Simulation summary

gaseous Pd(allyl), name: (allyl)palladium by ωB97M-V//ωB97X-D3(BJ) -> change in the cation's energy on relaxing from the neutral's geometry -0.22 eV
interfacial Ni in the Ir(111)/Ti-TiN(111) coincidence interface (Ti-terminated TiN), 1.02 nm² of interface per solute atom, surface cell ratio 16:13, relative rotation 13.9°, residual TiN strain 0.8% / 0.8% by r²SCAN (remark: not checked against measurements; an idealized interface, with no sites tried inside the TiN) -> segregation energy from a substitutional site in bulk Ir (negative if bound) (most stable site) -0.25 eV
HCO adsorption on Ni-terminated δ-Ni$_{2}$Si(100), axes ordered b < a < c by r2SCAN+rVV10//rev-vdW-DF2 (remark: the same calculation in rev-vdW-DF2 missed its lab check) -> formation energy (against CH4(g), H2O(g) and H2(g)) 1.51 eV
bare GaAs(111)B-(2×2), reaction AsH3(g) → AsH2* + H* (dissociative adsorption) at two atoms of one trimer (bare As and bare As), slab model with a 1.66 nm² lateral cell by r2SCAN+rVV10 (remark: not checked against measurements) -> adsorption energy before reaction (negative if bound) -0.25 eV, reaction energy (from the separated reactants to the product) -0.21 eV